Computed values

LiV8O16 (space group P1)
functional: r2SCAN+U
maximum on-site magnetic moment: 1.31 μ_B
saturation magnetisation μ_0M_s: 0.44 T
E(lowest non-FM order) − E(FM): 18 meV per magnetic atom

Co4 La1 Mg2 Y1 (space group Pmm2)
functional: r2SCAN
volume per atom: 19 Å^3/atom

CoCrO4 (cobalt chromate) (space group Cmcm)
functional: r2SCAN
net spin moment: 0.0 μB per atom

As1 Lu1 Pd1 (space group F-43m)
functional: r2SCAN
net spin moment: 0.0 μB per atom

BaGe2 (barium digermanide) (space group P6/mmm)
functional: r2SCAN
calculated density: 5.52 g/cm3
E_hull (compound itself excluded from the hull): 94 meV/atom
cohesive energy: 3.80 eV atom⁻¹
total DOS at the Fermi energy: 0.47 per eV per atom
measured: BaGe2 (orthorhombic BaSi2 type, Pnma): density = 5.14 g/cm³

Au1 Li5 Sb2 (space group R-3m)
functional: r2SCAN+rVV10
calculated density: 4.89 g/cm3
E_hull (compound itself excluded from the hull): 46 meV/atom
cohesive energy: 2.79 eV atom⁻¹
total DOS at the Fermi energy: 0.07 per eV per atom

Al1 Fe1 O4 Sr1 (space group C2/m)
functional: r2SCAN+U+rVV10
net spin moment: 0.0 μB per atom

F8 Lu2 Pb1 (space group P2_1/m)
functional: HSE06
volume per atom: 13 Å^3/atom

Cs1 Cu1 Se3 Zr1 (space group Cmcm)
functional: r2SCAN
formation energy from the elements: -1.3 eV atom⁻¹

ordered In0.75Ga0.25Br (space group Pm)
functional: HSE06
calculated energy gap: 1.1 eV

Hf2SnO6 (space group Pnnm)
functional: an optimally tuned hybrid (PBE-based, with a spin-orbit correction)
excess of the minimum direct energy gap over Eg as predicted by the optimally tuned hybrid: 0.00 eV

O6 Tm3 Y1 (space group R-3)
functional: PBE
remark: 4f moments left out
net spin moment: 0.0 μB per atom